DFT results

- Zn₄CaSe₄Te (Imm2), +1.5% shear strain between [100] and [010]: r2SCAN (remark: without LO-TO splitting) maximum zone-center phonon frequency (no LO-TO splitting) 278 cm^-1
- Ti2ZrC3 (Immm): r2SCAN+SOC average DOS within approximately ±0.2 eV of the Fermi level 0.134 states/eV per atom
- Zn₂SrO₃ (Immm): MS1 harmonic mean of the directional hole effective masses 1.042 m_0
- ordered Cd₀.₅Hg₀.₅Se (P4/mmm): WC softest optical mode frequency at q = 0 (negative if unstable) 33.26 cm^-1